Computed values

With PBEsol, we obtain for CrFePt6 in Pmma (2/2 superlattice) a mean separation ⟨d⟩ between iron and its 12 closest neighbors of 2.726 Å.